WCo3In2 (P4/mmm)
functional: r²SCAN
formation enthalpy: 0.27 eV per atom

ZrPdAg$_{2}$ (I4/mmm, #139)
functional: SevenNet-l3i5 (machine-learned potential)
formation enthalpy: -0.23 eV per atom